Calculated properties

| crystal | system | method | Bader atomic charge q(C) in the electronic ground state [e] | net Bader charge of the core-ionized carbon atom, core-hole charge included [e] | Bader electrons gained by the adsorbate upon core-hole creation (overestimates the charge transfer) |
|---|---|---|---|---|---|
| Mo(110) with one threefold-site O atom per two top-layer Mo atoms (2×1 periodicity) | C atom (bonded to O and Ru, and to 2 Mo of the surface) of intact adsorbed RuCpEt(CO)2, coverage 0.89 per nm² | r2SCAN on r2SCAN+rVV10 geometries | 0.45 | -0.23 | 0.95 |